Simulation summary

1. the reaction H2* → 2 H* on Al-terminated RuAl(100) precovered with 20.5 H per nm², 1.07 nm² cell: rev-vdW-DF2 H-H distance in the transition state (breaking bond) 1.09 Å, magnitude of the transition state's imaginary frequency (rigid slab) 1273 cm-1, net Bader charge on the adsorbate in the transition state -0.67 e, zero-point correction to the forward barrier -0.12 eV
2. elementary step H2(ads) + I(ads) → HI(ads) + H(ads) on Mo/Si-terminated tetragonal MoSi2(110): rev-vdW-DF2 H-H distance in the transition state (breaking bond) 2.19 Å, H-I distance in the transition state (forming bond) 1.67 Å, magnitude of the transition state's imaginary frequency (rigid slab) 15 cm-1, net Bader charge on the adsorbate in the transition state -0.32 e, zero-point correction to the forward barrier -0.09 eV